DFT results

Formula; Symmetry; Case; Method; Density of states within about 0.2 eV of the Fermi energy [states/eV per atom]
orthorhombic MoNbW4; Amm2; (010) surface, 7.9 Å slab; HSE06; 0.588